Crystal & Space group & Method & Result \\
\hline
Mg$_{2}$Cd$_{2}$STe$_{3}$ & Cm & HSEsol & volume 30.7 Å³ per atom \\
Si$_{4}$Ge$_{3}$Sn & Cm & DFT-r2SCAN & density of states within about 0.2 eV of the Fermi level 0.015 states/eV per atom \\
AgCuZnSiS$_{4}$ & I$\bar{4}$ & PET-OMAD-S (machine-learned potential) & volume 18.8 Å³ per atom \\
AgCu5 & P4/mmm & DFT-r2SCAN & resistivity from phonons at 300 K (in the basal plane) 2.197 μΩ cm; resistivity from phonons at 300 K (along c) 2.319 μΩ cm; electron-phonon coupling constant λ 0.151; electrons' mean free path at 300 K 34.27 nm \\